compound & space group & case & method & remark & isotropic ²⁷Al hyperfine coupling a [MHz] & axial ²⁷Al hyperfine coupling b (A∥ = a + 2b) [MHz] \\
\hline
w-aluminum nitride & - & pair made of Sc replacing Al and Zr replacing Al, charge -1, spin 1, about Cs symmetry, nucleus: Al with 4 N at 1.84 to 1.90 Å, 3.19 Å from the atom with the most spin, mean of 2 alike & HSE & the isotropic part lacks core polarization & 3.10 & 0.41 \\
theta-aluminum oxide & C2/m & pair made of Mg replacing Al and an interstitial H atom, charge -1, spin 1/2, on the Al site with 6 O at a mean 1.93 Å, about C1 symmetry, nucleus: Al with 4 O at 1.77 to 1.79 Å and 1 H at 1.99 Å, 1.99 Å from the atom with the most spin & r2SCAN on HSE06 geometries & this charge is never the stable one; the isotropic part lacks core polarization & 19.8 & 8.25 \\